DFT results

the gas-phase reaction CHCCHCHCHO → CHCCHCHCO + H was studied in a collision-limit estimate on r²SCAN-D4//PBE0-D3(BJ) with Lindemann falloff (remark: not checked against measurements), where its log10 of the upper limit to the rate constant in s⁻¹ at 300 °C in 100 Pa of N2 equals -11.8.